When zinc blende AlP (on the lattice of GaP) is calculated with GW (G0W0@PBE), the calculated minimum direct band gap is 4.296 eV. Measurements on unstrained AlP (F-43m) find a smallest direct gap of 3.6 eV (298 K).